r2SCAN gives monoclinic F8 H2 Na2 Sn1 [C2/m, no. 12] a minimum H–F interatomic distance of 0.96 Å, a minimum Sn–F interatomic distance of 1.97 Å and a minimum Na–F interatomic distance of 2.33 Å. r2SCAN gives monoclinic I1 Mo1 Na1 O6 [P21, no. 4] a minimum Mo–O interatomic distance of 1.71 Å, a minimum I–O interatomic distance of 1.78 Å and a minimum Na–O interatomic distance of 2.22 Å. r2SCAN predicts that tetragonal Ga2 Hf1 Sc1 [P4/mmm, no. 123] has a minimum Hf–Ga interatomic distance of 2.92 Å and a minimum Sc–Ga interatomic distance of 2.94 Å. r²SCAN+rVV10 predicts that C8H11N5 [P-1] has a minimum C–H interatomic distance of 1.08 Å, a smallest nitrogen–nitrogen separation d_min of 1.18 Å, a smallest carbon–carbon separation d_min of 1.21 Å and a minimum C–N interatomic distance of 1.33 Å.